Formula, Symmetry, Method, Modulus of rigidity [GPa], E [GPa]
BaCa(CO3)2, P321, r2SCAN, 28, 74
orthorhombic Sc3Mg6ReAu8Sn9, "Imm2, No. 44", r2SCAN, 32, 85